Task: estimate the r2SCAN+rVV10 result for AgAuSn₂Te₄ (P2/m).
Answer: nearest-neighbour Au–Te distance 2.92 Å, nearest-neighbour Ag–Te distance 2.94 Å and nearest-neighbour Sn–Te distance 3.04 Å

Task: estimate the r²SCAN result for AlGa₂Sc₆ (P-62m).
Answer: nearest-neighbour Sc–Al distance 2.85 Å and nearest-neighbour Sc–Ga distance 2.86 Å